First-principles data

interstitial hydrogen near the Si<sub>3</sub>N<sub>4</sub>/Si(111) heterointerface, amorphous Si<sub>3</sub>N<sub>4</sub> layer, 3.1 Å away from interface 2, bonded to 2 silicon atom(s) when the charge is +1 and 1 when it is -1
functional: TASK
remark: one site in one model; one charge is only metastable; includes a wider rearrangement of the stack; the H stays a proton, with its electrons on the stack's own atoms; not converged with the cell's size; the same calculation in HSE06 missed its lab check
+1/0 CTL with respect to the VBM of Si: 1.59 eV

an extra Y atom in amorphous ZrB2, relaxed from the largest voids, mean over sites
functional: r2SCAN
remark: a learned potential made the glass
Y Bader charge at the local minimum: 1.34 e
volume of the Bader basin of Y at its resting site: 14.5 Å³
magnetic moment on Y at its relaxed site: 0 μ_B
nearest-neighbor distance of Y in the relaxed structure: 2.46 Å

Al(EtCp)(CH3) adsorbed on Al-terminated NiAl(100)
functional: rev-vdW-DF2
remark: an adsorbate's ring lies on the surface, and has nearly left its metal; some starts fell apart, so it may be short-lived
adsorbate net charge from Bader charge analysis: -2.29 e
work-function difference between the surface with and without the adsorbate, one adsorbate per 1.0 nm²: 0.19 eV
top harmonic vibrational frequency of the adsorbed species: 3008 cm^-1

amorphous In-Ga-O with In:Ga = 1:1, O atom (bonded to 3 In and 1 Ga; to 2 In and 1 Ga without the defect; 2.46 Å from the defect) at an O vacancy holding one H (charge -1; as H on metal; the missing O was bonded to 3 In and 1 Ga; nearest metals Ga at 1.7 Å, In at 2.0 Å, In at 2.4 Å, In at 2.7 Å and In at 2.9 Å)
functional: r2SCAN
remark: not checked against measurements; a learned potential made the glass; the structure isn't a minimum in HSE06; it may ionize in a larger cell; metals trap two of the electrons, and in HSE06 such forms are almost never as stable as charge +1; without the cell's charged background, about 0.2 eV higher per unit of positive charge; with the core hole its sign may differ
O 1s binding energy shift in the initial-state approximation, relative to the O mean in the pristine film: -0.03 eV
ΔE<sub>B</sub>(O 1s, initial state) with respect to the same site in the defect-free cell: 0.13 eV

amorphous In-Ga-O with In:Ga = 1:5, O atom (neighbours Ga at 1.84 Å (which has 4 O), Ga at 1.85 Å (4 O), Ga at 1.97 Å (5 O); 2.57 Å from the defect) at an O vacancy holding one H (charge +1; as H on metal; the missing O was bonded to 3 Ga; nearest metals Ga at 2.0 Å, Ga at 2.1 Å, Ga at 2.2 Å, In at 3.5 Å and In at 3.7 Å)
functional: r2SCAN ΔSCF
remark: not checked against measurements; a learned potential made the glass; without the cell's charged background, about 0.2 eV higher per unit of positive charge
E<sub>B</sub>(O 1s) − ⟨E<sub>B</sub>(O 1s, defect-free film)⟩: 0.58 eV

4H-SiC (space group P63mc), interstitial Ta, 4H polytype, charge +2, spin 1/2, about Cs symmetry
functional: HSE06
spin population summed over all C atoms: 0.39 electrons
spin population summed over all Si atoms: 0.22 electrons
spin population summed over all Ta atoms: 0.39 electrons

hexagonal Zr (space group P6<sub>3</sub>/mmc), interstitial F atom, F<sub>2</sub> partial pressure of 1 bar, provided no compound precipitates
functional: r2SCAN
remark: not checked against measurements; beyond the dilute limit, so only a formal value
log10 of the equilibrium concentration of dissolved F in atoms per host atom at 100 °C: 52.8
log10 of the equilibrium concentration of dissolved F in atoms per host atom at 400 °C: 27.5
log10 of the equilibrium concentration of dissolved F in atoms per host atom at 800 °C: 15.8

gas-phase silyl group transfer between MoCl<sub>4</sub> and Si<sub>2</sub>Cl<sub>6</sub> producing Mo(SiCl<sub>3</sub>)Cl<sub>3</sub> and SiCl<sub>4</sub>
functional: PW6B95-D3(BJ)//ωB97X-D3(BJ)
remark: not checked against measurements
activation enthalpy at 298 K relative to the separated reactants on the triplet surface: 148.5 kJ mol⁻¹